First-principles data

* tau-manganese aluminum (space group P4/mmm), (101) surface: r2SCAN meta-GGA (remark: on (101), next to Al and Mn) barrier to splitting adsorbed N2 in r2SCAN 1.50 eV, barrier to splitting gaseous N2 in r2SCAN 1.31 eV, energy of N2's fragments side by side in r2SCAN -1.02 eV, transition-state energy for splitting N2 in r2SCAN 1.308 eV
* CaIr₂GaGe (space group P4/nmm), (001) surface: r2SCAN meta-GGA (remark: on the Ca side of (001), next to Ca and Ir) barrier to splitting adsorbed N2 in r2SCAN 1.19 eV, barrier to splitting gaseous N2 in r2SCAN 0.93 eV, energy of N2's fragments side by side in r2SCAN -0.37 eV, transition-state energy for splitting N2 in r2SCAN 0.934 eV
* Ca4Zn3Si (space group Pmm2), (001) surface: r2SCAN meta-GGA (remark: on the second side of (001), next to Ca and Zn) barrier to splitting adsorbed N2 in r2SCAN 1.23 eV, barrier to splitting gaseous N2 in r2SCAN 0.56 eV, energy of N2's fragments side by side in r2SCAN -1.00 eV, transition-state energy for splitting N2 in r2SCAN 0.557 eV
* BaIn₂ (space group Imma), (011) surface: r2SCAN meta-GGA (remark: on (011), next to Ba and In) barrier to splitting adsorbed N2 in r2SCAN 3.08 eV, barrier to splitting gaseous N2 in r2SCAN 2.88 eV, energy of N2's fragments side by side in r2SCAN 1.87 eV, transition-state energy for splitting N2 in r2SCAN 2.881 eV